Relaxed structures from a DFT study of the gas-phase silylation Ti(N(CH3)2)4 + SiH2Cl2 → Ti(N(CH3)2)3(SiHCl2) + HN(CH3)2

They can include metastable forms and fragments. Learned potentials proposed many of the starting structures.

A free molecule (6 C, 2 Cl, 19 H, 3 N, 1 Si and 1 Ti atoms, singlet), relaxed in ωB97X-D3(BJ):
32
pbc="F F F"
Ti 0.033 -0.001 -0.005
C -2.435 -0.585 1.661
H -3.463 -0.714 1.275
H -1.986 -1.584 1.759
H -2.504 -0.134 2.669
N -1.647 0.239 0.77
C -2.215 1.56 0.545
H -2.35 2.104 1.497
H -3.195 1.498 0.035
H -1.542 2.175 -0.076
C 0.807 -2.044 1.749
H 0.25 -2.991 1.885
H 0.319 -1.267 2.361
H 1.824 -2.179 2.16
N 0.853 -1.645 0.351
C 1.565 -2.576 -0.497
H 1.105 -3.581 -0.458
H 1.542 -2.239 -1.544
H 2.623 -2.68 -0.188
C -0.712 1.232 -2.685
H -0.429 2.284 -2.88
H -1.731 1.218 -2.273
H -0.734 0.702 -3.655
N 0.21 0.598 -1.767
C 1.576 0.534 -2.263
H 2.247 0.103 -1.499
H 1.964 1.541 -2.503
H 1.654 -0.094 -3.172
Cl 0.832 3.644 0.9
Si 1.445 1.687 1.309
H 2.927 1.771 1.173
Cl 1.168 1.425 3.366

An intermediate (8 C, 2 Cl, 26 H, 4 N, 1 Si and 1 Ti atoms, singlet), relaxed in ωB97X-D3(BJ):
42
pbc="F F F"
Ti -0.169 -0.364 -0.322
C 2.327 1.389 -0.531
H 2.915 2.216 -0.1
H 2.817 0.438 -0.28
H 2.308 1.505 -1.625
N 0.958 1.401 0.01
C 0.246 2.647 -0.327
H -0.013 2.664 -1.397
H -0.665 2.717 0.283
H 0.872 3.524 -0.093
C -1.93 -1.052 2.037
H -2.011 -0.365 2.895
H -1.142 -1.782 2.26
H -2.886 -1.595 1.921
N -1.616 -0.32 0.822
C -2.625 0.672 0.472
H -2.741 1.409 1.283
H -3.602 0.191 0.279
H -2.34 1.218 -0.443
C -1.986 -0.441 -2.769
H -2.078 -1.332 -3.418
H -2.147 0.452 -3.401
H -2.789 -0.487 -2.022
N -0.69 -0.408 -2.121
C 0.42 -0.424 -3.059
H 0.382 -1.311 -3.718
H 0.425 0.476 -3.702
H 1.385 -0.457 -2.524
C 1.494 -1.728 1.405
H 1.095 -0.86 1.959
H 1.21 -2.633 1.971
H 2.596 -1.64 1.422
N 0.989 -1.767 0.039
C 1.483 -2.875 -0.749
H 2.585 -2.837 -0.852
H 1.037 -2.861 -1.753
H 1.226 -3.84 -0.276
Cl 0.56 0.019 4.494
Si 0.826 1.764 3.264
H 1.397 2.667 4.325
H 1.056 1.426 1.08
Cl -1.18 2.585 3.259
